Relaxed structures from a DFT study of an adlayer of atomic P on Al/Cu-terminated θ-CuAl2(101)

They can include metastable forms and reference structures, such as a clean host or a free molecule. Learned potentials proposed many of the starting structures, and made any amorphous part.

A slab (Al48Cu24P), relaxed in rev-vdW-DF2 with the first 30 atoms held:
73
Lattice="12.0884 0 0 -3.0221 11.6434 0 0 0 22.5" pbc="T T F"
Al 3.979 2.763 6
Al 10.023 2.763 6
Al 0.957 6.644 6
Al 7.001 6.644 6
Al -2.065 10.525 6
Al 3.979 10.525 6
Cu 0 1.254 6.348
Cu 6.044 1.254 6.348
Cu 3.022 5.135 6.348
Cu 9.066 5.135 6.348
Cu 0 9.016 6.348
Cu 6.044 9.016 6.348
Al 0.957 3.626 6.696
Al 7.001 3.626 6.696
Al 3.979 7.507 6.696
Al 10.023 7.507 6.696
Al 0.957 11.388 6.696
Al 7.001 11.388 6.696
Al 2.065 1.235 7.896
Al 8.11 1.235 7.896
Al -0.957 5.116 7.896
Al 5.088 5.116 7.896
Al 2.065 8.997 7.896
Al 8.11 8.997 7.896
Cu 3.022 3.607 8.244
Cu 9.066 3.607 8.244
Cu 0 7.488 8.244
Cu 6.044 7.488 8.244
Cu 3.022 11.369 8.244
Cu 9.066 11.369 8.244
Al 5.066 2.085 8.603
Al 11.117 2.083 8.593
Al 2.065 5.982 8.584
Al 8.079 5.967 8.578
Al -0.963 9.834 8.58
Al 5.062 9.841 8.611
Al 0.945 3.592 9.735
Al 10.023 7.421 9.727
Al 7.025 3.568 9.77
Al 3.984 7.467 9.757
Al 0.958 11.349 9.773
Al 7.003 11.317 9.773
Cu 0.002 5.941 10.135
Cu 6.029 5.93 10.143
Cu 9.065 9.771 10.108
Cu 2.987 2.049 10.162
Cu 9.079 2.043 10.166
Cu 2.995 9.831 10.176
Al 0.973 0.494 10.388
Al 6.985 0.499 10.526
Al 3.99 4.398 10.497
Al 10.028 4.429 10.487
Al 1.027 8.228 10.485
Al 6.994 8.287 10.519
Al 8.056 5.896 11.642
Al -0.994 9.643 11.64
Al 5.003 2.006 11.676
Al 2.039 5.87 11.683
Al 5.09 9.773 11.679
Al 10.962 2.167 11.922
Cu 9.069 0.424 12.038
Cu 6.067 4.307 12.026
Cu -0.002 4.389 12.036
Cu 3.06 8.197 12.047
Cu 9.06 8.206 12.021
Cu 2.938 0.424 12.103
Al 1.825 2.823 12.323
Al 4.715 6.419 12.338
Al -1.363 6.451 12.333
Al 1.633 10.288 12.346
Al 7.934 10.462 12.347
Al 7.676 2.498 12.379
P 0.578 0.629 12.777

A slab (Al48Cu24P), relaxed in rev-vdW-DF2 with the first 30 atoms held:
73
Lattice="12.0884 0 0 -3.0221 11.6434 0 0 0 22.5" pbc="T T F"
Al 3.979 2.763 6
Al 10.023 2.763 6
Al 0.957 6.644 6
Al 7.001 6.644 6
Al -2.065 10.525 6
Al 3.979 10.525 6
Cu 0 1.254 6.348
Cu 6.044 1.254 6.348
Cu 3.022 5.135 6.348
Cu 9.066 5.135 6.348
Cu 0 9.016 6.348
Cu 6.044 9.016 6.348
Al 0.957 3.626 6.696
Al 7.001 3.626 6.696
Al 3.979 7.507 6.696
Al 10.023 7.507 6.696
Al 0.957 11.388 6.696
Al 7.001 11.388 6.696
Al 2.065 1.235 7.896
Al 8.11 1.235 7.896
Al -0.957 5.116 7.896
Al 5.088 5.116 7.896
Al 2.065 8.997 7.896
Al 8.11 8.997 7.896
Cu 3.022 3.607 8.244
Cu 9.066 3.607 8.244
Cu 0 7.488 8.244
Cu 6.044 7.488 8.244
Cu 3.022 11.369 8.244
Cu 9.066 11.369 8.244
Al 5.067 2.074 8.622
Al 11.114 2.079 8.621
Al 2.055 5.969 8.595
Al 8.095 5.964 8.581
Al -0.964 9.849 8.585
Al 5.052 9.852 8.588
Al 7.016 3.581 9.742
Al 10.024 7.445 9.739
Al 0.972 3.563 9.77
Al 3.992 7.458 9.752
Al 0.956 11.325 9.81
Al 7.001 11.325 9.76
Cu -0.012 5.919 10.126
Cu 6.038 5.94 10.136
Cu 9.048 9.813 10.139
Cu 3.019 2.03 10.181
Cu 9.025 2.039 10.156
Cu 3.002 9.825 10.17
Al 0.964 0.52 10.512
Al 4.022 4.369 10.498
Al 10.03 4.383 10.493
Al 0.992 8.221 10.461
Al 7 8.275 10.499
Al 6.858 0.568 10.604
Al 8.097 5.909 11.639
Al -0.996 9.689 11.578
Al 5.04 9.776 11.633
Al 11.121 2.033 11.69
Al 2.011 5.871 11.675
Cu 9.078 0.447 12.03
Al 4.968 2.152 11.981
Cu -0.024 4.342 12.025
Cu 6.133 4.38 12.026
Cu 3.057 8.159 12.028
Cu 9.073 8.204 12.023
Cu 2.967 0.329 12.113
Al 7.734 2.574 12.342
Al 4.723 6.421 12.344
Al -1.33 6.454 12.33
Al 7.694 10.287 12.35
Al 1.928 2.967 12.378
Al 1.589 10.13 12.368
P 3.411 1.858 13.76

A slab (Al48Cu24P), relaxed in rev-vdW-DF2 with the first 30 atoms held:
73
Lattice="12.0884 0 0 -3.0221 11.6434 0 0 0 22.5" pbc="T T F"
Al 3.979 2.763 6
Al 10.023 2.763 6
Al 0.957 6.644 6
Al 7.001 6.644 6
Al -2.065 10.525 6
Al 3.979 10.525 6
Cu 0 1.254 6.348
Cu 6.044 1.254 6.348
Cu 3.022 5.135 6.348
Cu 9.066 5.135 6.348
Cu 0 9.016 6.348
Cu 6.044 9.016 6.348
Al 0.957 3.626 6.696
Al 7.001 3.626 6.696
Al 3.979 7.507 6.696
Al 10.023 7.507 6.696
Al 0.957 11.388 6.696
Al 7.001 11.388 6.696
Al 2.065 1.235 7.896
Al 8.11 1.235 7.896
Al -0.957 5.116 7.896
Al 5.088 5.116 7.896
Al 2.065 8.997 7.896
Al 8.11 8.997 7.896
Cu 3.022 3.607 8.244
Cu 9.066 3.607 8.244
Cu 0 7.488 8.244
Cu 6.044 7.488 8.244
Cu 3.022 11.369 8.244
Cu 9.066 11.369 8.244
Al 5.06 2.084 8.596
Al 11.143 2.097 8.629
Al 2.048 5.972 8.56
Al 8.102 5.955 8.59
Al -0.98 9.852 8.569
Al 5.068 9.852 8.578
Al 3.988 7.457 9.745
Al 10.025 7.471 9.721
Al 0.967 11.323 9.732
Al 7.004 11.33 9.738
Al 0.991 3.599 9.801
Al 7.021 3.55 9.754
Cu -0.015 5.932 10.148
Cu 6.042 5.926 10.145
Cu 3.011 9.811 10.133
Cu 9.048 9.807 10.14
Cu 3.001 2.049 10.178
Cu 9.101 2.058 10.192
Al 0.914 0.502 10.481
Al 6.995 0.508 10.502
Al 4.002 4.37 10.518
Al 10.046 4.393 10.48
Al 0.96 8.281 10.486
Al 6.999 8.277 10.5
Al 8.094 5.893 11.648
Al 2.08 5.954 11.552
Al -1.005 9.745 11.646
Al 5.046 2.003 11.672
Al 5.026 9.746 11.667
Al 11.025 1.841 11.865
Cu 3.083 0.369 11.989
Cu 9.007 0.381 12.032
Cu 6.085 4.318 12.024
Cu 3.053 8.205 12.025
Cu 9.055 8.215 12.025
Cu 0.044 4.475 12.085
Al 1.691 2.378 12.345
Al 4.726 6.442 12.338
Al -1.319 6.534 12.31
Al 1.689 10.267 12.35
Al 7.714 10.323 12.332
Al 7.715 2.524 12.351
P -0.096 2.948 13.73

A slab (Al48Cu24P), relaxed in rev-vdW-DF2 with the first 30 atoms held:
73
Lattice="12.0884 0 0 -3.0221 11.6434 0 0 0 22.5" pbc="T T F"
Al 3.979 2.763 6
Al 10.023 2.763 6
Al 0.957 6.644 6
Al 7.001 6.644 6
Al -2.065 10.525 6
Al 3.979 10.525 6
Cu 0 1.254 6.348
Cu 6.044 1.254 6.348
Cu 3.022 5.135 6.348
Cu 9.066 5.135 6.348
Cu 0 9.016 6.348
Cu 6.044 9.016 6.348
Al 0.957 3.626 6.696
Al 7.001 3.626 6.696
Al 3.979 7.507 6.696
Al 10.023 7.507 6.696
Al 0.957 11.388 6.696
Al 7.001 11.388 6.696
Al 2.065 1.235 7.896
Al 8.11 1.235 7.896
Al -0.957 5.116 7.896
Al 5.088 5.116 7.896
Al 2.065 8.997 7.896
Al 8.11 8.997 7.896
Cu 3.022 3.607 8.244
Cu 9.066 3.607 8.244
Cu 0 7.488 8.244
Cu 6.044 7.488 8.244
Cu 3.022 11.369 8.244
Cu 9.066 11.369 8.244
Al 5.072 2.081 8.575
Al 11.11 2.089 8.589
Al 2.04 5.961 8.578
Al 8.085 5.955 8.593
Al -0.971 9.845 8.584
Al 5.072 9.836 8.612
Al 7.012 3.554 9.733
Al 0.968 11.346 9.725
Al 7.023 11.327 9.748
Al 0.96 3.569 9.758
Al 3.969 7.446 9.764
Al 10.026 7.441 9.752
Cu 9.045 2.019 10.144
Cu 3.006 2.051 10.145
Cu -0.036 5.917 10.138
Cu 6.032 5.934 10.148
Cu 9.068 9.801 10.13
Cu 3.03 9.79 10.169
Al 0.951 0.504 10.502
Al 4.005 4.366 10.527
Al 10.02 4.357 10.51
Al 0.945 8.256 10.505
Al 6.994 8.297 10.491
Al 7.019 0.427 10.554
Al 5.052 1.967 11.627
Al 2.002 5.836 11.621
Al 11.079 1.989 11.664
Al 8.064 5.872 11.65
Al -1.011 9.778 11.661
Al 5.033 9.744 11.867
Cu 3.011 0.445 12.024
Cu 9.105 0.404 12.038
Cu -0.003 4.3 12.036
Cu 6.092 4.259 11.995
Cu 9.083 8.189 12.022
Cu 2.893 8.16 12.08
Al 1.654 2.53 12.35
Al 7.722 2.49 12.337
Al -1.37 6.395 12.344
Al 4.845 6.404 12.316
Al 7.785 10.324 12.342
Al 1.664 10.357 12.286
P 4.546 8.259 13.683

A slab (Al48Cu24P), relaxed in rev-vdW-DF2 with the first 30 atoms held:
73
Lattice="12.0884 0 0 -3.0221 11.6434 0 0 0 22.5" pbc="T T F"
Al 3.979 2.763 6
Al 10.023 2.763 6
Al 0.957 6.644 6
Al 7.001 6.644 6
Al -2.065 10.525 6
Al 3.979 10.525 6
Cu 0 1.254 6.348
Cu 6.044 1.254 6.348
Cu 3.022 5.135 6.348
Cu 9.066 5.135 6.348
Cu 0 9.016 6.348
Cu 6.044 9.016 6.348
Al 0.957 3.626 6.696
Al 7.001 3.626 6.696
Al 3.979 7.507 6.696
Al 10.023 7.507 6.696
Al 0.957 11.388 6.696
Al 7.001 11.388 6.696
Al 2.065 1.235 7.896
Al 8.11 1.235 7.896
Al -0.957 5.116 7.896
Al 5.088 5.116 7.896
Al 2.065 8.997 7.896
Al 8.11 8.997 7.896
Cu 3.022 3.607 8.244
Cu 9.066 3.607 8.244
Cu 0 7.488 8.244
Cu 6.044 7.488 8.244
Cu 3.022 11.369 8.244
Cu 9.066 11.369 8.244
Al 5.081 2.072 8.579
Al 11.106 2.078 8.611
Al 2.051 5.964 8.592
Al 8.089 5.966 8.602
Al -0.987 9.848 8.578
Al 5.088 9.864 8.584
Al 3.968 7.474 9.735
Al 0.957 11.301 9.728
Al 0.958 3.553 9.774
Al 7.003 3.585 9.774
Al 10.048 7.449 9.771
Al 7.007 11.349 9.758
Cu 3.021 2.008 10.108
Cu 3.024 9.822 10.135
Cu 9.051 9.811 10.143
Cu 9.04 2.068 10.176
Cu 0.013 5.923 10.166
Cu 6.011 5.93 10.162
Al 3.999 4.374 10.385
Al 0.949 0.524 10.519
Al 7.075 0.463 10.485
Al 10.009 4.379 10.527
Al 0.962 8.31 10.488
Al 7.012 8.278 10.498
Al 5.052 1.876 11.64
Al -1.01 9.777 11.642
Al 11.135 2.011 11.677
Al 8.025 5.885 11.676
Al 5.061 9.75 11.685
Al 1.899 6.046 11.916
Cu 3.015 0.442 12.022
Cu 9.107 0.434 12.049
Cu 0.004 4.304 12.039
Cu 9.091 8.187 12.025
Cu 3.022 8.269 12.036
Cu 5.96 4.3 12.097
Al 7.678 2.524 12.347
Al 4.846 6.701 12.321
Al 1.66 10.332 12.333
Al 7.737 10.295 12.338
Al 1.887 2.696 12.35
Al -1.39 6.377 12.379
P 3.604 4.508 12.776

A slab (Al48Cu24P3), relaxed in rev-vdW-DF2 with the first 30 atoms held:
75
Lattice="12.0884 0 0 -3.0221 11.6434 0 0 0 22.5" pbc="T T F"
Al 3.979 2.763 6
Al 10.023 2.763 6
Al 0.957 6.644 6
Al 7.001 6.644 6
Al -2.065 10.525 6
Al 3.979 10.525 6
Cu 0 1.254 6.348
Cu 6.044 1.254 6.348
Cu 3.022 5.135 6.348
Cu 9.066 5.135 6.348
Cu 0 9.016 6.348
Cu 6.044 9.016 6.348
Al 0.957 3.626 6.696
Al 7.001 3.626 6.696
Al 3.979 7.507 6.696
Al 10.023 7.507 6.696
Al 0.957 11.388 6.696
Al 7.001 11.388 6.696
Al 2.065 1.235 7.896
Al 8.11 1.235 7.896
Al -0.957 5.116 7.896
Al 5.088 5.116 7.896
Al 2.065 8.997 7.896
Al 8.11 8.997 7.896
Cu 3.022 3.607 8.244
Cu 9.066 3.607 8.244
Cu 0 7.488 8.244
Cu 6.044 7.488 8.244
Cu 3.022 11.369 8.244
Cu 9.066 11.369 8.244
Al 5.075 2.097 8.593
Al 11.105 2.066 8.578
Al 2.038 5.947 8.578
Al 8.097 5.978 8.593
Al 5.061 9.828 8.578
Al -0.969 9.859 8.593
Al 0.951 3.56 9.743
Al 3.973 7.441 9.742
Al 6.996 11.322 9.743
Al 6.988 3.601 9.769
Al 10.01 7.481 9.769
Al 0.944 11.363 9.769
Cu 9.037 2.022 10.14
Cu -0.03 5.903 10.14
Cu 2.992 9.784 10.14
Cu 3.011 2.076 10.161
Cu 6.033 5.958 10.162
Cu 9.055 9.838 10.162
Al 7.02 0.501 10.397
Al 10.041 4.384 10.396
Al 0.974 8.266 10.396
Al 1.005 0.498 10.476
Al 4.026 4.38 10.476
Al 7.049 8.26 10.476
Al 11.062 1.857 11.652
Al 1.995 5.739 11.652
Al 5.018 9.618 11.653
Cu 3.007 0.487 12.044
Al 4.896 2.159 12.005
Cu 6.029 4.368 12.044
Al 7.918 6.039 12.005
Cu 9.051 8.249 12.045
Al -1.148 9.921 12.005
Cu 8.996 0.408 12.08
Cu -0.07 4.289 12.079
Cu 2.951 8.171 12.08
Al 7.968 2.875 12.323
Al -1.098 6.755 12.324
Al 1.925 10.637 12.324
Al 1.609 2.515 12.367
Al 4.63 6.397 12.366
Al 7.652 10.277 12.367
P 6.705 0.682 12.827
P 9.727 4.562 12.826
P 0.66 8.443 12.826

A slab (Al48Cu24P3), relaxed in rev-vdW-DF2 with the first 30 atoms held:
75
Lattice="12.0884 0 0 -3.0221 11.6434 0 0 0 22.5" pbc="T T F"
Al 3.979 2.763 6
Al 10.023 2.763 6
Al 0.957 6.644 6
Al 7.001 6.644 6
Al -2.065 10.525 6
Al 3.979 10.525 6
Cu 0 1.254 6.348
Cu 6.044 1.254 6.348
Cu 3.022 5.135 6.348
Cu 9.066 5.135 6.348
Cu 0 9.016 6.348
Cu 6.044 9.016 6.348
Al 0.957 3.626 6.696
Al 7.001 3.626 6.696
Al 3.979 7.507 6.696
Al 10.023 7.507 6.696
Al 0.957 11.388 6.696
Al 7.001 11.388 6.696
Al 2.065 1.235 7.896
Al 8.11 1.235 7.896
Al -0.957 5.116 7.896
Al 5.088 5.116 7.896
Al 2.065 8.997 7.896
Al 8.11 8.997 7.896
Cu 3.022 3.607 8.244
Cu 9.066 3.607 8.244
Cu 0 7.488 8.244
Cu 6.044 7.488 8.244
Cu 3.022 11.369 8.244
Cu 9.066 11.369 8.244
Al 5.083 2.091 8.559
Al 11.114 2.094 8.592
Al 2.051 5.962 8.595
Al 8.097 5.954 8.601
Al -0.997 9.848 8.593
Al 5.078 9.863 8.598
Al 7.005 3.566 9.732
Al 0.941 11.342 9.724
Al 0.958 3.556 9.767
Al 3.942 7.482 9.767
Al 10.003 7.463 9.808
Al 7.007 11.359 9.766
Cu 3.027 2.039 10.113
Cu 9.067 2.073 10.146
Cu -0.012 5.925 10.145
Cu 6.018 5.924 10.142
Cu 3.017 9.835 10.161
Cu 9.055 9.81 10.176
Al 4.05 4.36 10.37
Al 6.974 8.299 10.433
Al 0.866 8.389 10.386
Al 7.076 0.526 10.467
Al 0.953 0.577 10.493
Al 10.063 4.377 10.516
Al 8.103 5.784 11.635
Al 5.069 1.905 11.672
Al 11.125 2.025 11.731
Al 1.939 5.932 11.83
Cu 2.989 0.533 12.04
Cu 0.006 4.328 12.04
Cu 9.095 0.511 12.052
Cu 6.028 4.293 12.053
Cu 8.922 8.199 12.134
Cu 2.871 8.287 12.084
Al -1.236 10.001 12.081
Al 4.846 9.996 12.055
Al 7.755 2.581 12.337
Al 4.863 6.744 12.281
Al 1.797 10.622 12.347
Al 1.88 2.749 12.396
Al -1.203 6.571 12.396
Al 8.01 10.709 12.373
P 3.758 4.552 12.79
P 0.522 8.41 12.792
P 6.529 8.427 12.833

A slab (Al48Cu24P3), relaxed in rev-vdW-DF2 with the first 30 atoms held:
75
Lattice="12.0884 0 0 -3.0221 11.6434 0 0 0 22.5" pbc="T T F"
Al 3.979 2.763 6
Al 10.023 2.763 6
Al 0.957 6.644 6
Al 7.001 6.644 6
Al -2.065 10.525 6
Al 3.979 10.525 6
Cu 0 1.254 6.348
Cu 6.044 1.254 6.348
Cu 3.022 5.135 6.348
Cu 9.066 5.135 6.348
Cu 0 9.016 6.348
Cu 6.044 9.016 6.348
Al 0.957 3.626 6.696
Al 7.001 3.626 6.696
Al 3.979 7.507 6.696
Al 10.023 7.507 6.696
Al 0.957 11.388 6.696
Al 7.001 11.388 6.696
Al 2.065 1.235 7.896
Al 8.11 1.235 7.896
Al -0.957 5.116 7.896
Al 5.088 5.116 7.896
Al 2.065 8.997 7.896
Al 8.11 8.997 7.896
Cu 3.022 3.607 8.244
Cu 9.066 3.607 8.244
Cu 0 7.488 8.244
Cu 6.044 7.488 8.244
Cu 3.022 11.369 8.244
Cu 9.066 11.369 8.244
Al 5.052 2.087 8.604
Al 11.135 2.09 8.576
Al 2.058 5.98 8.604
Al 8.09 5.95 8.573
Al -0.952 9.859 8.576
Al 5.053 9.858 8.586
Al 10.007 7.446 9.697
Al 6.986 11.33 9.737
Al 0.937 3.606 9.756
Al 7.003 3.551 9.763
Al 3.989 7.465 9.789
Al 0.957 11.378 9.792
Cu 9.084 2.04 10.112
Cu 6.057 5.911 10.14
Cu 9.071 9.786 10.115
Cu 2.961 2.061 10.161
Cu -0.015 5.956 10.159
Cu 2.997 9.835 10.173
Al 0.961 0.509 10.419
Al 10.074 4.413 10.373
Al 6.977 8.35 10.364
Al 6.922 0.587 10.523
Al 3.976 4.421 10.517
Al 1.01 8.249 10.503
Al -0.992 9.665 11.648
Al 4.993 2.033 11.748
Al 2.074 5.908 11.741
Al 7.942 5.929 11.933
Al 4.911 9.912 11.924
Cu 8.977 0.49 11.986
Al 10.868 2.142 12.011
Cu 6.034 4.318 12.04
Cu 3.044 8.203 12.05
Cu 9.019 8.235 12.037
Cu 2.9 0.451 12.121
Cu 0.024 4.423 12.102
Al 1.989 2.97 12.334
Al -1.198 6.716 12.305
Al 7.914 10.634 12.273
Al 7.872 2.705 12.387
Al 4.894 6.574 12.405
Al 1.626 10.307 12.362
P 0.531 0.671 12.825
P 9.801 4.427 12.813
P 6.742 8.431 12.789

A slab (Al48Cu24P6), relaxed in rev-vdW-DF2 with the first 30 atoms held:
78
Lattice="12.0884 0 0 -3.0221 11.6434 0 0 0 22.5" pbc="T T F"
Al 3.979 2.763 6
Al 10.023 2.763 6
Al 0.957 6.644 6
Al 7.001 6.644 6
Al -2.065 10.525 6
Al 3.979 10.525 6
Cu 0 1.254 6.348
Cu 6.044 1.254 6.348
Cu 3.022 5.135 6.348
Cu 9.066 5.135 6.348
Cu 0 9.016 6.348
Cu 6.044 9.016 6.348
Al 0.957 3.626 6.696
Al 7.001 3.626 6.696
Al 3.979 7.507 6.696
Al 10.023 7.507 6.696
Al 0.957 11.388 6.696
Al 7.001 11.388 6.696
Al 2.065 1.235 7.896
Al 8.11 1.235 7.896
Al -0.957 5.116 7.896
Al 5.088 5.116 7.896
Al 2.065 8.997 7.896
Al 8.11 8.997 7.896
Cu 3.022 3.607 8.244
Cu 9.066 3.607 8.244
Cu 0 7.488 8.244
Cu 6.044 7.488 8.244
Cu 3.022 11.369 8.244
Cu 9.066 11.369 8.244
Al 5.068 2.075 8.581
Al 11.112 2.075 8.581
Al 2.04 5.956 8.584
Al 8.084 5.956 8.584
Al -0.977 9.836 8.581
Al 5.067 9.836 8.581
Al 0.914 3.585 9.749
Al 6.958 3.585 9.748
Al 3.926 7.468 9.759
Al 9.971 7.468 9.759
Al 0.922 11.345 9.751
Al 6.966 11.345 9.751
Cu 2.99 2.067 10.136
Cu 9.034 2.067 10.136
Cu -0.041 5.951 10.146
Cu 6.003 5.951 10.146
Cu 2.992 9.822 10.146
Cu 9.036 9.822 10.146
Al 0.977 0.535 10.402
Al 7.02 0.535 10.402
Al 3.977 4.444 10.391
Al 10.021 4.444 10.391
Al 0.916 8.341 10.415
Al 6.96 8.341 10.415
Al 4.928 2.083 11.931
Al 10.972 2.082 11.931
Al 1.887 5.971 11.912
Al 7.931 5.971 11.913
Al -1.22 9.894 12.03
Al 4.825 9.893 12.029
Cu 2.977 0.518 12.054
Cu 9.021 0.518 12.054
Cu -0.067 4.377 12.053
Cu 5.977 4.378 12.053
Cu 2.889 8.275 12.08
Cu 8.934 8.275 12.08
Al 1.88 2.884 12.344
Al 7.924 2.884 12.343
Al -1.182 6.779 12.346
Al 4.862 6.779 12.346
Al 1.881 10.661 12.354
Al 7.925 10.661 12.354
P 0.725 0.628 12.918
P 6.769 0.628 12.918
P 3.706 4.525 12.882
P 9.751 4.525 12.882
P 0.588 8.446 12.904
P 6.633 8.446 12.904

A slab (Al48Cu24P6), relaxed in rev-vdW-DF2 with the first 30 atoms held:
78
Lattice="12.0884 0 0 -3.0221 11.6434 0 0 0 22.5" pbc="T T F"
Al 3.979 2.763 6
Al 10.023 2.763 6
Al 0.957 6.644 6
Al 7.001 6.644 6
Al -2.065 10.525 6
Al 3.979 10.525 6
Cu 0 1.254 6.348
Cu 6.044 1.254 6.348
Cu 3.022 5.135 6.348
Cu 9.066 5.135 6.348
Cu 0 9.016 6.348
Cu 6.044 9.016 6.348
Al 0.957 3.626 6.696
Al 7.001 3.626 6.696
Al 3.979 7.507 6.696
Al 10.023 7.507 6.696
Al 0.957 11.388 6.696
Al 7.001 11.388 6.696
Al 2.065 1.235 7.896
Al 8.11 1.235 7.896
Al -0.957 5.116 7.896
Al 5.088 5.116 7.896
Al 2.065 8.997 7.896
Al 8.11 8.997 7.896
Cu 3.022 3.607 8.244
Cu 9.066 3.607 8.244
Cu 0 7.488 8.244
Cu 6.044 7.488 8.244
Cu 3.022 11.369 8.244
Cu 9.066 11.369 8.244
Al 5.052 2.089 8.562
Al 11.117 2.074 8.585
Al 2.034 5.957 8.597
Al 8.095 5.958 8.597
Al 5.058 9.848 8.579
Al -0.974 9.861 8.58
Al 6.981 3.563 9.743
Al 6.954 11.338 9.743
Al 0.914 11.392 9.745
Al 0.936 3.582 9.782
Al 3.95 7.467 9.751
Al 9.996 7.503 9.779
Cu 9.016 2.033 10.134
Cu 9.048 9.844 10.134
Cu 2.998 9.872 10.145
Cu 2.992 2.091 10.177
Cu -0.056 5.94 10.161
Cu 6.02 5.895 10.157
Al 6.853 0.702 10.404
Al 3.975 4.41 10.443
Al 10.031 4.395 10.404
Al 7.046 8.301 10.373
Al 0.904 8.398 10.377
Al 0.943 0.536 10.457
Al 11.016 1.898 11.712
Al 1.783 5.994 11.836
Al 5.004 9.8 11.756
Al 7.888 6.06 11.878
Cu 2.905 0.48 12.043
Cu 6.047 4.289 12.048
Cu 2.944 8.307 12.007
Cu 9.002 0.454 12.09
Cu -0.154 4.31 12.093
Cu 8.978 8.357 12.104
Al -1.21 9.959 12.132
Al 8.198 2.891 12.342
Al 4.891 6.752 12.297
Al -1.137 6.851 12.314
Al 1.862 10.74 12.32
Al 1.47 2.477 12.443
Al 8 10.73 12.361
Al 4.263 2.411 12.474
P 0.698 8.438 12.849
P 6.788 0.543 12.876
P 9.657 4.729 12.862
P 3.54 4.778 12.89
P 6.681 8.361 12.865
P 6.277 2.566 13.784

A slab (Al48Cu24P6), relaxed in rev-vdW-DF2 with the first 30 atoms held:
78
Lattice="12.0884 0 0 -3.0221 11.6434 0 0 0 22.5" pbc="T T F"
Al 3.979 2.763 6
Al 10.023 2.763 6
Al 0.957 6.644 6
Al 7.001 6.644 6
Al -2.065 10.525 6
Al 3.979 10.525 6
Cu 0 1.254 6.348
Cu 6.044 1.254 6.348
Cu 3.022 5.135 6.348
Cu 9.066 5.135 6.348
Cu 0 9.016 6.348
Cu 6.044 9.016 6.348
Al 0.957 3.626 6.696
Al 7.001 3.626 6.696
Al 3.979 7.507 6.696
Al 10.023 7.507 6.696
Al 0.957 11.388 6.696
Al 7.001 11.388 6.696
Al 2.065 1.235 7.896
Al 8.11 1.235 7.896
Al -0.957 5.116 7.896
Al 5.088 5.116 7.896
Al 2.065 8.997 7.896
Al 8.11 8.997 7.896
Cu 3.022 3.607 8.244
Cu 9.066 3.607 8.244
Cu 0 7.488 8.244
Cu 6.044 7.488 8.244
Cu 3.022 11.369 8.244
Cu 9.066 11.369 8.244
Al 5.059 2.053 8.589
Al 11.128 2.08 8.558
Al 2.068 5.967 8.586
Al 8.081 5.952 8.579
Al -0.957 9.854 8.579
Al 5.039 9.857 8.592
Al 0.932 3.578 9.728
Al 9.988 7.463 9.728
Al 6.953 11.354 9.742
Al 6.991 3.551 9.753
Al 3.945 7.495 9.784
Al 0.925 11.361 9.821
Cu 9.088 2.064 10.122
Cu -0.015 5.947 10.115
Cu 9.035 9.817 10.123
Cu 2.992 2.035 10.166
Cu 6.017 5.921 10.152
Cu 2.978 9.874 10.197
Al 4.068 4.307 10.401
Al 10.062 4.415 10.373
Al 0.957 8.336 10.383
Al 6.939 8.363 10.387
Al 0.922 0.565 10.45
Al 6.973 0.602 10.456
Al 7.989 5.91 11.83
Al 1.976 5.954 11.8
Al 5.05 1.988 11.876
Al -1.15 9.833 11.867
Cu 8.95 0.51 12.011
Al 10.797 2.194 12.044
Cu -0.011 4.429 12.024
Cu 8.96 8.25 12.03
Cu 6.041 4.327 12.077
Cu 2.961 8.253 12.072
Al 4.858 9.966 12.09
Cu 2.793 0.517 12.165
Al 1.897 2.92 12.339
Al -1.159 6.766 12.3
Al 4.918 6.753 12.337
Al 7.877 10.662 12.315
Al 1.894 10.558 12.437
Al 7.886 2.7 12.471
P 0.635 8.39 12.845
P 6.677 8.425 12.84
P 0.455 0.75 12.891
P 3.752 4.546 12.851
P 9.822 4.527 12.862
P 4.515 0.734 13.785

A slab (Al48Cu24P6), relaxed in rev-vdW-DF2 with the first 30 atoms held:
78
Lattice="12.0884 0 0 -3.0221 11.6434 0 0 0 22.5" pbc="T T F"
Al 3.979 2.763 6
Al 10.023 2.763 6
Al 0.957 6.644 6
Al 7.001 6.644 6
Al -2.065 10.525 6
Al 3.979 10.525 6
Cu 0 1.254 6.348
Cu 6.044 1.254 6.348
Cu 3.022 5.135 6.348
Cu 9.066 5.135 6.348
Cu 0 9.016 6.348
Cu 6.044 9.016 6.348
Al 0.957 3.626 6.696
Al 7.001 3.626 6.696
Al 3.979 7.507 6.696
Al 10.023 7.507 6.696
Al 0.957 11.388 6.696
Al 7.001 11.388 6.696
Al 2.065 1.235 7.896
Al 8.11 1.235 7.896
Al -0.957 5.116 7.896
Al 5.088 5.116 7.896
Al 2.065 8.997 7.896
Al 8.11 8.997 7.896
Cu 3.022 3.607 8.244
Cu 9.066 3.607 8.244
Cu 0 7.488 8.244
Cu 6.044 7.488 8.244
Cu 3.022 11.369 8.244
Cu 9.066 11.369 8.244
Al -0.962 9.855 8.546
Al 5.094 2.088 8.608
Al 11.115 2.083 8.587
Al 8.073 5.948 8.584
Al 2.061 5.972 8.595
Al 5.062 9.864 8.579
Al 0.931 3.581 9.739
Al 9.99 7.448 9.729
Al 6.999 11.337 9.719
Al 0.925 11.356 9.711
Al 6.968 3.586 9.836
Al 3.945 7.51 9.782
Cu 9.026 2.076 10.144
Cu -0.022 5.94 10.118
Cu 2.995 9.849 10.12
Cu 9.095 9.812 10.112
Cu 3.048 2.071 10.186
Cu 5.994 5.941 10.192
Al 0.998 0.564 10.364
Al 9.969 4.478 10.374
Al 0.955 8.369 10.398
Al 6.954 8.381 10.392
Al 6.996 0.567 10.495
Al 3.972 4.403 10.464
Al 5.093 1.862 11.893
Al 11.004 2.058 11.882
Al 7.882 6.033 11.913
Al 1.724 6.118 11.919
Cu 9.117 0.451 11.953
Cu -0.147 4.367 12.018
Cu 9.016 8.286 12.022
Al -1.115 9.84 11.971
Cu 2.974 0.476 12.057
Cu 2.953 8.388 12.099
Al 4.873 9.996 12.132
Cu 5.891 4.514 12.19
Al 1.874 2.914 12.317
Al -1.146 6.773 12.3
Al 7.984 10.636 12.325
Al 1.96 10.729 12.325
Al 4.886 6.872 12.374
Al 8.141 2.641 12.55
P 0.741 0.626 12.85
P 9.665 4.601 12.828
P 3.415 4.759 12.87
P 0.669 8.365 12.913
P 6.765 8.438 12.875
P 6.172 2.86 13.744
